[r2SCAN on HSE06 geometries] rutile titanium(IV) oxide in P42/mnm, Ni_Ti, charge -2, spin 1, about D2h symmetry, nucleus: Ti with 6 O at 1.87 to 2.01 Å, 2.9 Å from the atom with the most spin, mean of 2 alike (remark: hardly checked against measurements for such a metal; in a test radical the isotropic part was over 25% off the all-electron value): isotropic HFCC of titanium-47 = 0.46 MHz, ⁴⁷Ti anisotropic hyperfine coupling b (A∥ = a + 2b) = -0.16 MHz